* Ru4CuAl5, (110) film, about 9 Å thick ({310} on the underlying cubic axes): r²SCAN calculated band gap 0.0 eV
* CuAlSTe (space group #9): r²SCAN (remark: doubtful) electron effective mass m* 0.25 mₑ
* SrAuCuGe2 (space group #119): r2SCAN+SOC volume per atom 20 Å³ per atom
* Ti3Pd2PtIn3 (space group #189): GGA-PBEsol volume per atom 17 Å³ per atom
* K2HgSnSe4 (space group I-42m), Bi substituting for Hg, 1 in 4: PET-OMat-S (machine-learned potential) ΔE_sub 0.3 eV
* BaMgIn3 (space group I-4m2), (100) surface, 4.8 Å film: vdW-DF-C09 calculated band gap 0.0 eV
* Zn4S3Te(11-20) surface (space group #160), 3.9 Å thin film: r²SCAN calculated minimum direct band gap 3.237 eV
* HfZr6In (space group #123): SG4 density of states within about 0.4 eV of the Fermi energy 1.238 states/eV per atom
* TaNi6Cu5 (space group #10): SevenNet-l3i5 (machine-learned potential) B_0 180 GPa
* Mg3Y3Cu2Ga (space group #157), neutral Cu-site vacancy (VCu), supercell size: 27 atoms: r²SCAN density of states within about 0.4 eV of the Fermi energy 0.674 states/eV per atom
* Hf2CSn (space group #166), vanadium dopant on a Hf site, 1-in-14 replacement: HSE ΔE_sub 1.3 eV
* TiMo3 (space group Cmmm), (010) surface, 6.7 Å film: r²SCAN calculated band gap 0.0 eV